Computed values

- Cr2O5 [C2/c]: r2SCAN+U V/N 9.6 A^3/atom
- trigonal TlNi2S3 [P-3m1]: DFT (PBE) magnetic moment per atom 0.00 μ_B/atom
- Tl2MnSnTe4 [I-42m]: r2SCAN meta-GGA heat of formation -0.40 eV atom⁻¹
- triclinic PdTeS [P-1]: r2SCAN+rVV10 crystal density 6.34 g cm⁻³, cohesive energy (E_coh) 3.59 eV atom⁻¹
- tetragonal NiCuZn2 [P4/mmm]: r2SCAN meta-GGA magnetic moment per atom 0.00 μ_B/atom
- TmAu3 [Pmmn]: r2SCAN meta-GGA (remark: 4f moments left out) magnetic moment per atom 0.00 μ_B/atom
- Y2In3N5 [Cmc21]: r2SCAN meta-GGA heat of formation -0.74 eV atom⁻¹
- double perovskite Sr2InSbO6: r2SCAN meta-GGA V/N 13.4 A^3/atom
- monoclinic Y3IrI3 [P21/m]: r2SCAN meta-GGA heat of formation -1.33 eV atom⁻¹
- Ta2MnFe3 [P63/mmc]: r2SCAN meta-GGA anisotropy field μ0H_A (self-consistent r2SCAN) -64.4 T, κ (magnetic hardness, r2SCAN, self-consistent) 0.00, theoretical maximum BH product from self-consistent r2SCAN calculations 0 kJ/m³, magnetization μ_0M (r2SCAN) 0.30 T
- orthorhombic VOBr2 (vanadium(IV) oxybromide) [Imm2], double counting: following, kelvin: 600: PBEsol+DMFT at 600 K magnetic-ion share of the DOS at whichever edge of that gap has the smaller share 77 %
- rhombohedral K2TlSbI6 [R3]: r2SCAN meta-GGA crystal density 4.10 g cm⁻³, cohesive energy (E_coh) 2.36 eV atom⁻¹
- hexagonal SrCaF4 [P-6]: r2SCAN meta-GGA heat of formation -4.20 eV atom⁻¹
- hexagonal KNbTe2 [P63/mmc]: r2SCAN meta-GGA magnetic moment per atom 0.00 μ_B/atom
- trigonal HgTlSi5As3 [P3m1]: r2SCAN+rVV10 heat of formation 0.04 eV atom⁻¹
- triclinic UNbO4Cl2 [P-1]: r2SCAN+rVV10 crystal density 5.03 g cm⁻³, E_compound − E_competing phases 3 meV atom⁻¹, cohesive energy (E_coh) 6.17 eV atom⁻¹
- orthorhombic CsCuO [Cmcm]: r2SCAN meta-GGA calculated electronic band gap 1.31 eV
- trigonal Fe3(OH)Cl5 [P31m]: r2SCAN+rVV10 largest local moment 3.42 μB, saturation magnetic polarisation Js 0.00 T, energy by which FM order is favored over the best competing order -1 meV per magnetic atom
- tetragonal PtVO4 [I41md]: r2SCAN meta-GGA largest local moment 0.84 μB, saturation magnetic polarisation Js 0.00 T, energy by which FM order is favored over the best competing order -6 meV per magnetic atom
- Ca3SnI8 [R-3m]: r2SCAN+rVV10 magnetic moment per atom 0.00 μ_B/atom
- tetragonal LuTh5Bi3 [I4/mmm]: r2SCAN+rVV10 heat of formation -0.53 eV atom⁻¹
- monoclinic NdPdAg4As2 [P21/m], non-spin-polarized: r2SCAN meta-GGA heat of formation -0.49 eV atom⁻¹
- cubic MoSBr [F-43m], start: r²SCAN: GW (G0W0 from r2SCAN) calculated electronic band gap 1.76 eV
- orthorhombic NaTi2VO6 [Cmcm]: r2SCAN+rVV10 shear modulus G 34 GPa, Young's modulus 89 GPa